Calculated properties

Q: What does HSE give for Ag_Zn in ordered Mg0.125Zn0.875Se (F-43m) (alloy with ordered site occupancy, 4b crystallographic site with 4 adjacent selenium atoms, 2.47 Å away on average)?
A: The zero-phonon energy for electron capture at a centre of charge 0 is 1.92 eV, the structural relaxation energy after a defect of charge 0 captures an electron is 0.16 eV, the mean phonon energy E_ph for capture of an electron by the 0 charge state is 24 meV, the Huang–Rhys factor (lower bound) for electron capture in the 0 charge state is 6.5, the configuration-coordinate crossing-point barrier for electron capture by the 0 charge state is 4.98 eV and the emission peak energy for radiative electron capture in charge state 0 is 1.77 eV.

Task: estimate the HSE06 at r2SCAN's lattice result for the Cd_In–H_i pair in zinc-blende InP (F-43m) (charge 0, C3v symmetry, local vibrational mode: the 2nd highest of 3 found about its light atoms, a bend or wag of H across its bond to P, 2-fold degenerate).
Answer: harmonic vibrational frequency (64-site supercell, single k-point) 486 cm^-1

Q: What does HSE06-D3(BJ)//r2SCAN+rVV10 give for the etch step (*Ge)Ge(OH)3 + H2O(g) → *GeH + Ge(OH)4(g) (H2O breaking the last Ge-Ge back bond; once the site has reacted with 2 H2O) on Ge(111):H (1 H per top Ge) (1.25 nm² surface cell) (remark: not checked against measurements)?
A: The E_ads of the reactant (negative if bound) is -0.47 eV.

Q: What does r2SCAN+rVV10 give for Al(111) with Ni in a quarter of its top layer (remark: the clean slab's structure differs between functionals; the added element's arrangement is assumed)?
A: The Ni d-band center relative to E_F, topmost layer is -1.69 eV.

Task: estimate the HSE result for the In_Si–Ni_i pair in diamond cubic Si (net spin moment: 0 μB for charge +1, 1 μB for charge 0) (remark: such energies were too low in their lab check).
Answer: vertical PL energy, conduction band electron captured by the defect at q = +1 0.92 eV, vertical optical transition energy for electron ionization at q = 0 1.14 eV and vertical excitation energy from the VBM to the defect level, initial charge state +1 0.22 eV

Task: estimate the DD-PBE0 on HSE06 geometries result for Sb_Hf in zircon-type HfSiO4 (charge 0, spin 1/2, about D2d symmetry, nucleus: Sb with 8 O at 2.15 to 2.32 Å, part of the defect and with the most spin) (remark: this charge is never the stable one).
Answer: ¹²¹Sb quadrupolar coupling constant C_Q -54.4 MHz and Voronoi spin population of the atom 0.356 electrons

Task: estimate the optB88-vdW//rev-vdW-DF2 result for surface decomposition of CH2CCH2* to CH2CCH* + H* on the Al termination of NiAl(100) (remark: not checked against measurements).
Answer: reaction energy for separately adsorbed reactants and products -0.24 eV

Task: estimate the ωB97X-D3(BJ) result for the gas-phase ligand exchange CuCl + Si(CH3)3(N(CH3)2) → Cu(N(CH3)2) + SiCl(CH3)3.
Answer: newly formed Cu–N bond distance in product 1 1.83 angstrom, MBO(Cu–N) for the new bond in the first product 0.94, net atomic charge of Cu in the first product by Hirshfeld partitioning 0.36 e, Si-Cl bond length in the second product (bond formed by the reaction) 2.08 angstrom, Mayer's bond order for the new silicon-chlorine bond in the second-listed product 1.09 and Hirshfeld charge on Si in the second product 0.39 e

Q: What does CCSD(T)//ωB97X-D3(BJ) give for the gas-phase dissociative ionization e⁻ + WCl5(NH2) → WCl5 + NH2⁺ + 2 e⁻ (remark: not checked against measurements; some of this molecule's thresholds have a large triples correction)?
A: The thermochemical threshold at 0 K is 13.48 eV.

Task: estimate the r²SCAN result for carbon diffusing interstitially in B2 Ta1 (P6/mmm) (highest saddle point for diffusion in the (001) plane, C coordinated by 2 B) (remark: the real crystal is probably full of vacancies, unlike this ideal one).
Answer: q_Bader(C) -2.14 e and Bader atomic volume of carbon 9.7 Å3

Task: estimate the PW6B95-D3(BJ) on a saddle from the learned potential OrbMol-v2 result for the gas-phase proton-transfer reaction Rh(NH2)3F3 + NH3 → Rh(NH2)4F2 + HF (remark: not checked against measurements; DFT didn't confirm this saddle; spin-contaminated).
Answer: relative electronic energy of the doublet TS (separated reactants = 0) 81.4 kJ mol⁻¹

Task: estimate the r2SCAN+rVV10 result for a short-circuited Mo(110)/wurtzite Al0.67Sc0.33N(0001)/Mo(110) capacitor (8 cation planes thick, ordered alloy with zigzag chains of the rarer cation, at +1% biaxial strain, bcc Mo strained to fit the film, abrupt single-domain model) (remark: the same calculation in HSE06 missed its lab check).
Answer: E_C − E_F at the interface that the polarisation points away from 0.93 eV, n-type Schottky barrier with polarisation pointing towards the interface 1.25 eV, p-type Schottky barrier with polarisation pointing away from the interface 2.19 eV and p-type SBH (polarization into the interface) 1.87 eV